DFT results

Task: estimate the PET-MAD corrected by r2SCAN, by classical dynamics result for AgNb2Se4 (space group Pnnm).
Answer: Ag diffusion activation energy E_a (pristine crystal, MD with a DFT-corrected MLIP) 0.20 eV and logarithm of the silver tracer diffusion coefficient D* (or its upper limit) in the pristine crystal at 600 K -4.73 log₁₀ of cm²/s

Task: estimate the PET-MAD corrected by r2SCAN+rVV10, by classical dynamics result for orthorhombic MoTaAgS4 (space group Pmma).
Answer: Ag diffusion activation energy E_a (pristine crystal, MD with a DFT-corrected MLIP) 0.14 eV, logarithm of the silver tracer diffusion coefficient D* (or its upper limit) in the pristine crystal at 600 K -4.37 log₁₀ of cm²/s and log10 partial ionic conductivity of silver at 600 K with no defects introduced (DFT-corrected force-field MD, value or upper bound) 0.33 S/cm